When the V(P)^{0} defect (site 3 of 3) in Al2AsGa2P3 (Pm) (32-atom cell) is calculated with r2SCAN, the mean outward shift of the defect site's first shell of neighbours is -0.185 Å and the largest shift of a host atom is 0.331 Å.
When a neutral Co vacancy in MnFe6Co (I4/mmm) (32-atom cell) is calculated with r2SCAN, the mean outward shift of the defect site's first shell of neighbours is -0.131 Å and the largest shift of a host atom is 0.131 Å.
When the Ta(Nb)^{0} defect in Nb2S8TaW (Imm2) (24-atom cell) is calculated with r2SCAN+D3(BJ), the mean outward shift of the defect site's first shell of neighbours is -0.010 Å and the largest shift of a host atom is 0.066 Å.
We ran r2SCAN on the V(Sn)^{0} defect in AlPt9Sn2 (P4/mmm) (24-atom cell) and found that its mean outward shift of the defect site's first shell of neighbours is -0.046 Å and its largest shift of a host atom is 0.112 Å.
When the V(Ba)^{0} defect (next to 1 Ag and 2 Rh) in AgBa8Rh3 (R-3m) (24-atom cell) is calculated with r2SCAN, the mean outward shift of the defect site's first shell of neighbours is -1.114 Å and the largest shift of a host atom is 3.561 Å.
When the V(Ta)^{0} defect in HSe2Ta (R3m) (28-atom cell) is calculated with r2SCAN+D3(BJ), the mean outward shift of the defect site's first shell of neighbours is 0.072 Å and the largest shift of a host atom is 0.075 Å.
We ran r2SCAN on the Mn(Al)^{0} defect in AlMnSc (Imma) (36-atom cell) and found that its mean outward shift of the defect site's first shell of neighbours is -0.023 Å and its largest shift of a host atom is 0.061 Å.
When the V(Si)^{0} defect (site 9 of 9) in ordered Ge0.5Si4.5C (Pmm2) (48-atom cell) is calculated with r2SCAN, the mean outward shift of the defect site's first shell of neighbours is -0.350 Å and the largest shift of a host atom is 0.488 Å.